* Ba2ZrSnO6 (#123): hybrid DFT (HSE06) mean electron effective mass 0.39 m_e
* In2AsPS6 (#59): DFT (r2SCAN) mean electron effective mass 1.07 m_e
* RbIF (I4/mmm): DFT (LDA) mean electron effective mass 0.64 m_e
* BaLi2HfSe4 (#121): DFT (PBEsol) mean electron effective mass 0.76 m_e
* B8 BeSe, at 8 GPa: DFT (r2SCAN) mean electron effective mass 0.39 m_e
* SrMoO4 (#140): vdW-DF mean electron effective mass 1.18 m_e
* sinoite (Si2N2O), +2.4% shear strain between [100] and [010]: TASK mean electron effective mass 0.47 m_e
* CsLuCl2Br2 (#160), at 1 GPa: rev-vdW-DF2 (remark: doubtful) mean electron effective mass 1.76 m_e
* ordered CuGa0.5Al0.5S2 (#82): DFT (PBEsol) mean electron effective mass 0.18 m_e
* Pb4ZnS2Se3 (#166): optB88-vdW (remark: doubtful) mean electron effective mass 0.12 m_e
* Li2BaSiO4 (I-42m), +2% biaxial strain in the (100) plane: r²SCAN+rVV10 mean electron effective mass 0.53 m_e
* C6H4F8N2O6 (P-1), -1.5% uniaxial strain along [100]: rVV10 (remark: doubtful) mean electron effective mass 7.47 m_e
* LaInS2 (#166), at 1.5 GPa: MS2 mean electron effective mass 1.31 m_e
* KIrTe2 (#164): GAM mean electron effective mass 0.28 m_e
* Pb4SnSe2Te3 (#44), +4.5% biaxial strain in the (010) plane: LAK mean electron effective mass 0.24 m_e
* CsAu (#221), at 8 GPa: rev-vdW-DF2 (remark: doubtful) mean electron effective mass 0.17 m_e
* cubic perovskite CsTaO3: DFT (r2SCAN) mean electron effective mass 0.43 m_e
* Ca3SnHf2O9 (#123), at 1.5 GPa: DFT (PBEsol) mean electron effective mass 0.39 m_e
* Sc2TiO5 (#63), +0.8% biaxial strain in the (001) plane: DFT (r2SCAN) mean electron effective mass 3.71 m_e
* Sn2Cd3SeTe4 (#8): v2-sregTM mean electron effective mass 0.80 m_e
* LiBiO2 (#194): TASK mean electron effective mass 0.45 m_e
* C26H18Se2 (P-1), at 0.5 GPa: DFT (LDA) (remark: doubtful) mean electron effective mass 9.24 m_e
* C7H6Bi2 (#4): MS0 (remark: doubtful) mean electron effective mass 3.52 m_e
* Ba4Zr3O10 (I4/mmm): SCAN mean electron effective mass 0.54 m_e